GaP:Be (F-43m, [Be] = 1.5×10²¹ cm⁻³, 6.25% of the Ga sublattice), periodically repeated neutral dopants, lattice constants fixed at the undoped r2SCAN values, no SOC / HSE06 on r²SCAN geometries (remark: this method missed its lab check) / optical m* for p-type carriers 0.480 mₑ / bare plasma frequency ωp 2.10 eV
2H-MoS2 (P63/mmc) with Ta on 3.12% of the Mo sites (5.8×10²⁰ cm⁻³), bulk layered crystal, periodic array of neutral dopants, at the undoped r2SCAN+rVV10 lattice, no spin-orbit coupling / r²SCAN on r²SCAN+rVV10 geometries (remark: the same calculation in HSE06 missed its lab check) / optical m* for p-type carriers 0.863 mₑ / bare plasma frequency ωp 0.960 eV
bulk BP (F-43m) in which 1.56% of the phosphorus sites are occupied by carbon (impurity density 6.7×10²⁰ cm⁻³), periodically repeated neutral dopants, lattice constants fixed at the undoped r2SCAN values, no SOC / LAK on r²SCAN geometries (remark: the same calculation in HSE06 missed its lab check) / optical m* for p-type carriers 0.402 mₑ / bare plasma frequency ωp 1.51 eV
GaAs:Ca (F-43m, [Ca] = 1.4×10²¹ cm⁻³, 6.25% of the Ga sublattice), periodically repeated neutral dopants, lattice constants fixed at the undoped r2SCAN values, no SOC / TASK on r²SCAN geometries (remark: the same calculation in HSE06 missed its lab check; the mass is rough, as the band is strongly mixed) / optical m* for p-type carriers 0.690 mₑ / bare plasma frequency ωp 1.66 eV